DFT results

r2SCAN run on Lu2Ni2Al [Immm] finished: total magnetic moment per atom = 0.0 μ_B/atom
r²SCAN+rVV10 run on C2H6P2S6 [P21/c] finished: total magnetic moment per atom = 0.0 μ_B/atom
HSE06 run on CaMg28PdCr2O32 [Fmm2] (remark: the magnetic order is undecided) finished: total magnetic moment per atom = 0.1 μ_B/atom
r2SCAN run on In6Mg6Sr [Immm] finished: total magnetic moment per atom = 0.0 μ_B/atom
r²SCAN+U run on Ca16Cr15O48Ta [P-1] finished: total magnetic moment per atom = 0.0 μ_B/atom
r2SCAN run on Al3B4O12Yb [R32] (remark: the magnetic order is undecided) finished: total magnetic moment per atom = 0.1 μ_B/atom
r2SCAN run on CuNi2Si4 [R-3m] finished: total magnetic moment per atom = 0.0 μ_B/atom
r2SCAN run on LaCu2Ge2 [I4/mmm] finished: total magnetic moment per atom = 0.0 μ_B/atom
r2SCAN run on Bi2SbTe [R-3m] finished: total magnetic moment per atom = 0.0 μ_B/atom
revTPSS run on Ge3LaPd2 [I4/mmm] finished: total magnetic moment per atom = 0.0 μ_B/atom
rev-vdW-DF2 run on NbTe2 [P-6m2] finished: total magnetic moment per atom = 0.0 μ_B/atom
r²SCAN+rVV10 run on BS4Tb5 [I4/m] (remark: 4f moments left out) finished: total magnetic moment per atom = 0.0 μ_B/atom
r2SCAN run on Ca3AsN [Pm-3m] finished: total magnetic moment per atom = 0.0 μ_B/atom
r2SCAN run on AlGa3O6 [P-1] finished: total magnetic moment per atom = 0.0 μ_B/atom
r2SCAN run on Al4U [Imma] finished: total magnetic moment per atom = 0.0 μ_B/atom
r2SCAN run on BaCa2Zn [P4mm] finished: total magnetic moment per atom = 0.0 μ_B/atom